DFT results

Calculations on neutral antisite As on the Sb sublattice (AsSb) (site 2 of 2) in triclinic Ga7As5Sb2 [P1] (28-atom cell) with PBEsol0 yield a computed maximum bandgap in the neighbourhood of the Fermi energy of 1.354 eV and a computed E_gap (HOMO-LUMO) of 1.354 eV. With PBE0, we obtain for substitutional N on the O site (NO) (site 2 of 3) in monoclinic NaGeSbO5 [C2/c] (1 in 20) a computed maximum bandgap in the neighbourhood of the Fermi energy of 3.808 eV, a computed E_gap (HOMO-LUMO) of 3.808 eV, a total magnetic moment per cell of 1 μB and a largest atomic spin magnetic moment of 0.685 μB.